## TlNi3O6 (space group C2/m)
r²SCAN results
G: 53 GPa
Young's modulus: 139 GPa

## Ti3SnO (space group Pm-3m)
r²SCAN results
G: 76 GPa
Young's modulus: 191 GPa

## KV3O7 (space group C2/m)
r²SCAN results
G: 42 GPa
Young's modulus: 105 GPa

## ZnAlON (space group Pmc21)
r²SCAN+rVV10 results
G: 79 GPa
Young's modulus: 205 GPa

## Ca3AlAs3 (space group Pnma)
r²SCAN+rVV10 results
G: 34 GPa
Young's modulus: 85 GPa

## AgPS (space group Pnma)
r²SCAN+rVV10 results
G: 17 GPa
Young's modulus: 46 GPa

## K2CdSnO4 (space group C2)
r²SCAN+rVV10 results
G: 19 GPa
Young's modulus: 49 GPa

## GdCu4In (space group F-43m)
r²SCAN results
G: 55 GPa
Young's modulus: 141 GPa

## Na3CuFe2O6 (space group C2/m)
r²SCAN+U results
G: 79 GPa
Young's modulus: 197 GPa

## NbPt2 (space group Immm)
GGA-PBEsol results
G: 124 GPa
Young's modulus: 323 GPa

## OsP4 (space group C2221)
r²SCAN results
G: 126 GPa
Young's modulus: 303 GPa

## cubic Pb2MgWO6
r²SCAN results
G: 72 GPa
Young's modulus: 185 GPa

## LaEr2Si4 (space group Immm)
r²SCAN results
G: 65 GPa
Young's modulus: 158 GPa

## Hf2AlN MAX phase (space group P63/mmc)
r²SCAN results
G: 121 GPa
Young's modulus: 291 GPa

## Cd2Sn2Sb3As (space group C2)
r²SCAN+rVV10 results
G: 21 GPa
Young's modulus: 55 GPa

## PrAgZn (space group Imm2)
r²SCAN results
G: 16 GPa
Young's modulus: 45 GPa

## Ba3SeO6 (space group R-3)
r²SCAN results
G: 25 GPa
Young's modulus: 71 GPa

## epsilon-VO(PO4) (space group Cc)
r²SCAN results
G: 42 GPa
Young's modulus: 102 GPa

## Y3CBi (space group Cmmm)
r²SCAN+rVV10 results
G: 48 GPa
Young's modulus: 118 GPa

## Fe5(PO4)4 (space group P-1)
r²SCAN results
G: 44 GPa
Young's modulus: 113 GPa

## RbAu3Ga2 (space group Pnma)
r²SCAN results
G: 22 GPa
Young's modulus: 59 GPa

## Na3BP2 (space group P21/c)
r²SCAN results
G: 10 GPa
Young's modulus: 27 GPa

## C14 MoBe2
r²SCAN+rVV10 results
G: 165 GPa
Young's modulus: 391 GPa

## CaLaCrTiO6 (space group Pc)
r²SCAN+U results
G: 103 GPa
Young's modulus: 262 GPa

## VAlB4 (space group Immm)
r²SCAN results
G: 189 GPa
Young's modulus: 441 GPa

## Mo3Mn3B8 (space group Pmm2)
r²SCAN results
G: 197 GPa
Young's modulus: 475 GPa

## Y3Cu2Ga9 (space group Immm)
r²SCAN results
G: 51 GPa
Young's modulus: 127 GPa

## Al2SiTe (space group I-42d)
r²SCAN+rVV10 results
G: 33 GPa
Young's modulus: 83 GPa

## ZrTaC2 (space group R-3m)
r²SCAN results
G: 209 GPa
Young's modulus: 503 GPa

## Pd2MnIn (space group Fm-3m)
r²SCAN results
G: 34 GPa
Young's modulus: 95 GPa

## Cu2ZnSiSeS3 (space group Pc)
r²SCAN results
G: 37 GPa
Young's modulus: 96 GPa

## CuIn3Se5 (space group P1)
r²SCAN+rVV10 results
G: 19 GPa
Young's modulus: 48 GPa